Calculations on InZnScLu (space group I4/mmm, #139) ((110) in-plane biaxial strain of +3%, no out-of-plane cell relaxation) with r²SCAN (remark: without LO-TO splitting) yield an ω_max(Γ) of 189 1/cm.

Calculations on PbSi3CGe3 (space group Pmm2) (+1.2% biaxial strain in the (100) plane) with PBEsol yield an atomic volume of 20.6 Å3/atom.